Simulation summary

At the rev-vdW-DF2 level, HgSbP in P3m1, #156 shows a density of 7.84 g/cm³, an energy above competing phases of 110 meV/atom and a states at Fermi level of 0.27 per eV per atom.
At the r2SCAN meta-GGA level, Ir4Si3 in R-3m, #166 shows a density of 14.56 g/cm³, a cohesive energy of 6.66 eV/atom and a states at Fermi level of 0.205 per eV per atom.
According to r2SCAN meta-GGA, LaNdRhIrO6 in Cm, #8 has a density of 9.15 g/cm³ and an energy above competing phases of 75 meV/atom.
According to r2SCAN+rVV10, Sr2Bi4Ti5O18 in Aea2 has a density of 7.09 g/cm³, an energy above competing phases of 4 meV/atom, a cohesive energy of 5.86 eV/atom and a states at Fermi level of 0.00 per eV per atom.
At the r2SCAN+rVV10 level, ScTa2S6 in P-31m, #162 shows a density of 5.38 g/cm³, an energy above competing phases of 113 meV/atom, a cohesive energy of 5.69 eV/atom and a states at Fermi level of 0.51 per eV per atom.
According to r2SCAN meta-GGA, Na8Li(CN2)3(N3)3 in R3m has a density of 1.98 g/cm³, an energy above competing phases of 27 meV/atom and a cohesive energy of 4.26 eV/atom.
At the r2SCAN+rVV10 level, Cs2MgP2O6 in R-3m, #166 shows a density of 4.67 g/cm³, an energy above competing phases of 89 meV/atom and a cohesive energy of 5.00 eV/atom.
According to r2SCAN meta-GGA, YbFe3NiSb12 in R-3, #148 has a density of 7.24 g/cm³, an energy above competing phases of 269 meV/atom, a cohesive energy of 2.91 eV/atom and a states at Fermi level of 0.47 per eV per atom.
According to r2SCAN meta-GGA, Cs2ZnTiO4 in P21, #4 has a density of 4.84 g/cm³, an energy above competing phases of 2 meV/atom and a cohesive energy of 4.73 eV/atom.
At the r2SCAN meta-GGA level, MgZnCl4 in P2/m, #10 shows a density of 2.82 g/cm³, an energy above competing phases of 21 meV/atom and a cohesive energy of 3.15 eV/atom.
At the DFT-LDA level, Cu3In in P63/mmc shows a density of 9.67 g/cm³, an energy above competing phases of 18 meV/atom and a states at Fermi level of 0.32 per eV per atom.
According to r2SCAN meta-GGA, Ag2CdTiTe4 in I-42m, #121 has a density of 5.67 g/cm³, an energy above competing phases of 83 meV/atom and a cohesive energy of 2.98 eV/atom.
At the r2SCAN meta-GGA level, CaMgMn2O4 in Pc, #7 shows a density of 3.64 g/cm³, an energy above competing phases of 81 meV/atom and a cohesive energy of 5.12 eV/atom.
At the r2SCAN meta-GGA level, ZnBeO2 in Pna21 shows a density of 4.91 g/cm³, an energy above competing phases of 27 meV/atom and a cohesive energy of 5.02 eV/atom.
At the r2SCAN meta-GGA level, Li5Lu3HfPt12Be51 in Pmm2, #25 shows a density of 8.13 g/cm³, a cohesive energy of 4.50 eV/atom and a states at Fermi level of 0.01 per eV per atom.
At the r2SCAN meta-GGA level, LuInN2 in P3m1, #156 shows a density of 9.02 g/cm³, an energy above competing phases of 129 meV/atom and a cohesive energy of 5.03 eV/atom.